Computed values

At the ωB97M-V/SMD//B3LYP-D4 with 12 explicit outer waters level, the aqueous [Ni(HO2)(OH)(H2O)4] complex (octahedral, triplet, ligand bound by 1 O, protonated at O; ligand, in any protonation state: peroxide) shows a total intrinsic atomic orbital charge on the outer waters of -0.05 e.